Task: estimate the DFT (r2SCAN) result for platinum dialuminide in Fm-3m (fluorite-type structure, in shear on (001) along [110], other stresses relaxed).
Answer: volume change (at 1.4% shear strain) 0.0 %, volume change (at 3.5% shear strain) 0.0 % and volume change (at 7% shear strain) -0.1 %

Q: What does PBE0-D3(BJ)//ωB97X-D3(BJ) give for the gas-phase dissociative electron attachment e⁻ + Hf(CF3)(NMe2)3 → Hf(CF3)(NMe2)2⁻ + NMe2 (remark: not checked against measurements)?
A: The thermochemical threshold energy at 0 K is 3.81 eV.

Task: estimate the HSE06 on r²SCAN geometries result for an O atom (bonded to 4 In; 3.06 Å from the defect) at interstitial H (charge -1; as a hydroxyl; nearest metals In at 2.4 Å, In at 2.7 Å, In at 2.7 Å, In at 3.3 Å and In at 3.4 Å) in a-InZnO (In:Zn = 2:1) (remark: such values missed their lab check; a learned potential made the glass; it may ionize in a larger cell; metals trap two of the electrons, and in HSE06 such forms are almost never as stable as charge +1).
Answer: quadrupole coupling C_Q of ¹⁷O 0.70 MHz

Q: What does DFT (r2SCAN) give for Ti replacing Zr in zirconium(IV) carbide in Fm-3m (remark: not checked against measurements)?
A: The solution energy (against bulk Ti and bulk Zr) is 0.62 eV.

Q: What does harmonic transition-state theory on r²SCAN+rVV10//rev-vdW-DF2 give for the reaction Ru(acac)2(CO)* → Ru(acac)(CO)* + acac* on Ru(10-15) (acac: acetylacetonate) (remark: the same calculation in rev-vdW-DF2 missed its lab check on barriers; the barrier may be too low, as DFT didn't follow the whole path)?
A: The log10 of the forward rate constant in s⁻¹ (200 °C) is 8.2 and the log10 of the backward rate constant in s⁻¹ (300 °C, per site at unit coverages) is 1.0.

Task: estimate the HSE06 on r²SCAN geometries result for an In atom (bonded to 5 O and 1 H; to 5 O without the defect; 2.10 Å from the defect) at interstitial H (charge -1; as H on metal; nearest metals Ga at 1.8 Å, In at 2.1 Å, Ga at 2.5 Å, Zn at 2.6 Å and Ga at 2.6 Å) in amorphous mixed oxide of indium, gallium and zinc in the atomic proportions 1:3:2 (remark: such values missed their lab check, which had only other elements; a learned potential made the glass; usually not the lowest form at this charge).
Answer: quadrupole coupling C_Q of ¹¹⁵In 295 MHz

Task: estimate the DFT (PBEsol) result for Al_3/SiO₂(101) (α-cristobalite, 2.4 OSiMe3 nm⁻², 2.4 OH nm⁻²) (lowest form found, unreacted with the surface) (remark: the same calculation in r2SCAN+rVV10 missed its lab check; may include a change of the surface itself; an atom lies within the surface; rests on an intact structure that is metastable against reacting with the surface).
Answer: energy per atom relative to the bulk metal 2.20 eV and binding energy per atom against free atoms (positive if bound) 1.61 eV

Q: What does LAK on r²SCAN geometries give for a Ga atom (with a share of the trapped electrons; neighbours O at 1.89, 1.89 and 1.91 Å; nearest metal Ga at 2.41 Å; 1.41 Å from the defect) at an O vacancy (charge 0; the missing O was bonded to 3 Ga and 1 Zn; nearest metals Ga at 1.4 Å, Ga at 1.8 Å, Zn at 2.6 Å, Ga at 2.8 Å and Ga at 3.5 Å) in amorphous Ga-Zn oxide (Ga:Zn = 5:1) (remark: such values missed their lab check; a learned potential made the glass; includes a lasting rearrangement of the glass)?
A: The quadrupole coupling C_Q of ⁷¹Ga is 24.2 MHz and the field-gradient asymmetry η is 0.33.

Task: estimate the r²SCAN ΔSCF on r²SCAN+rVV10 geometries result for a Si atom (bonded to 4 Cl, and to N of the surface) of intact adsorbed SiCl4 on Si(100)(2×1) with 0.5 ML NH₂ and 0.5 ML H paired on each dimer, with NH₂ confined to one side of the row (coverage 0.85 per nm²) (remark: not checked against measurements; less sure, as electrons probably drifted into a level that the hole pulls down).
Answer: core-level Si 2p3/2 binding-energy shift (relative to Si bonded to 4 Cl in gaseous SiCl4) -2.65 eV and final-state (screening) part of the Si 2p3/2 shift (relative to Si bonded to 4 Cl in gaseous SiCl4) -1.73 eV

Q: What does r²SCAN+rVV10 give for a cluster of 5 cobalt atoms on hydroxylated monoclinic HfO₂(-111) with 2.3 terminal OH per nm² and 2.3 bridging OH per nm² (lowest form found, unreacted with the surface) (remark: this method missed its lab check; the reference is hcp Co, though this method puts fcc lower)?
A: The energy per atom relative to the bulk metal is 1.82 eV.

Q: What does PBEsol on r²SCAN geometries give for interstitial Co in amorphous La₂Hf₂O₇ (Fermi level at mid-gap) (remark: not checked against measurements; a learned potential made the glass)?
A: The most stable charge state is 2 e.

Task: estimate the DFT (r2SCAN) result for the 12 O atoms (those within 4 Å of the defect) at an O vacancy (charge +2; the missing O was bonded to 3 In and 1 Ga; nearest metals In at 2.4 Å, In at 2.4 Å, Ga at 2.5 Å, In at 2.6 Å and Ga at 3.1 Å) in a-InGaO (In:Ga = 1:1) (remark: not checked against measurements; a learned potential made the glass; includes a lasting rearrangement of the glass; without the cell's charged background, about 0.2 eV higher per unit of positive charge).
Answer: mean initial-state O 1s binding-energy shift (relative to the same atoms without the defect) 0.21 eV

Task: estimate the DFT (PBEsol) result for silver at the coincidence-lattice interface of molybdenum (110) with the nitrogen-terminated (0001) face of WC-type TaN (one solute atom per 1.05 nm², matched at 15:14 surface cells, rotated by 0.4°, TaN strained by 1.4% and -0.7%) (remark: the same calculation in r2SCAN missed its lab check; an idealized interface, with no sites tried inside the TaN; the fracture surfaces are metastable).
Answer: Rice-Wang change in the work of separation per solute atom (negative if embrittling) (solute on the TaN fracture surface) -0.35 eV

Q: What does r²SCAN+rVV10 give for a 6-atom Mg cluster on clean TiSi₂(001) in the C54 structure (unreacted with the surface) (remark: this method missed its lab check; a larger cell may hold a lower, longer shape; rests on an intact structure that is metastable against reacting with the surface; the thin slab distorts; the surface is metastable, as it has a lower form)?
A: The energy of the heaped or upright form less the flat-lying form is 0.73 eV.

Q: What does r²SCAN+rVV10 + harmonic transition-state theory on rescaled r²SCAN geometries and vibrations give for O hopping between interstitial positions in rhenium in P6₃/mmc (in the fastest direction, along [001], under 1 bar each of H2O and H2, as if the solution stayed dilute and no compound formed) (remark: the same calculation in r2SCAN missed its lab check on diffusivities; reaching this path from the most stable site may cost more)?
A: The log10 of the permeability in atoms/(m s) (100 °C) is -27.2, the log10 of the permeability in atoms/(m s) (400 °C) is -6.1 and the log10 of the permeability in atoms/(m s) (800 °C) is 3.8.

Task: estimate the HSE06 on r²SCAN geometries result for an O atom (bonded to 2 Ga and 1 Zn; 3.80 Å from the defect) at an O vacancy (charge 0; the missing O was bonded to 2 Ga and 1 Zn; nearest metals Ga at 0.9 Å, Ga at 2.0 Å, Zn at 2.2 Å, Zn at 2.9 Å and Ga at 3.2 Å) in amorphous mixed oxide of indium, gallium and zinc in the atomic proportions 2:3:1 (remark: such values missed their lab check; a learned potential made the glass; includes a lasting rearrangement of the glass).
Answer: quadrupole coupling C_Q of ¹⁷O 4.43 MHz